Simulation summary

| formula | case | theory | remark | harmonic normal-mode frequency [cm-1] |
|---|---|---|---|---|
| OH-terminated α-cristobalite SiO<sub>2</sub>(101) with 4.9 single Si-OH groups per nm² | band of the antisymmetric Si-C stretch of CH3 bonded to Si (mixed with the rock of CH3 bonded to Si; skeletal bend at Si bonded to two C, N and O; one mode per cell) at the reacting site after the step O-H* + SiMe3(NC4H8) → O-SiMe2(NC4H8)* + CH4, 1.6 nm² cell | rev-vdW-DF2 | such values missed their lab check in r2SCAN+rVV10; the product may have lower forms | 788 |